Simulation summary

## short-circuited capacitor of tetragonal P4mm KNbO3(001) with TiC(001) electrodes, 17 cation planes thick, ending in NbO2, rock-salt TiC strained to fit the film, abrupt single-domain model, planes counted from the interface that the polarization points away from
r²SCAN+rVV10 results
remark: not checked against measurements; the electrode is strained by up to 8.1%
mean cation Bader charge in cation plane 1: 2.72 e
mean cation Bader charge in cation plane 2: 0.83 e
mean cation Bader charge in cation plane 3: 2.85 e
mean cation Bader charge in cation plane 4: 0.83 e
mean cation Bader charge in cation plane 5: 2.85 e
mean cation Bader charge in cation plane 6: 0.83 e

## the gas-phase oxidative addition Rh(EtCp) + H2 → RhH2(EtCp)
r²SCAN-D4 on a saddle from the learned potential OrbMol-v2 results
remark: not checked against measurements; DFT didn't confirm this saddle
transition-state electronic energy relative to the separated reactants (triplet path, step 1 of 2): -0.8 kJ/mol

## sinoite (Si2ON2), Ti_{i} center
hybrid DFT (HSE06) results
remark: a lower state may be missing; less sure for a partly filled d or f shell; the host's gap may be too narrow; this method missed its lab check
transition level above valence band (+3/+2): 0.81 eV
transition level below conduction band (+3/+2): 5.79 eV
transition level above valence band (+2/+1): 3.76 eV
transition level below conduction band (+2/+1): 2.83 eV
transition level above valence band (-1/-2): 5.30 eV
transition level below conduction band (-1/-2): 1.30 eV

## bare amorphous InGaZnO4 substrate, C atom (bonded to H, 2 C and Ru; one of 10 alike) of intact adsorbed RuCp2, coverage 0.86 per nm²
r²SCAN ΔSCF on r²SCAN+rVV10 geometries results
remark: its lab check passed, but had no case like this; one small patch, and a learned potential made the glass; a bond of the surface opens
core-level C 1s binding energy (from the vacuum level of the adsorbate-free surface, calibrated to one measured line): 291.29 eV